DFT results

Crystal  Symmetry  Functional  Result
Na4Au2CSe  Amm2  DFT-PBEsol  lattice parameter along the a axis 5.675 angstrom; lattice constant b 8.580 angstrom; c-axis length 6.614 angstrom
Hf4ZrC2N3  Imm2  DFT-PBE  lattice parameter along the a axis 3.255 angstrom; lattice constant b 4.593 angstrom; c-axis length 16.26 angstrom; theoretical density 11.90 g cm⁻³; mean distance to the closest neighbouring atom 2.275 angstrom; minimum nearest-neighbour distance 2.259 angstrom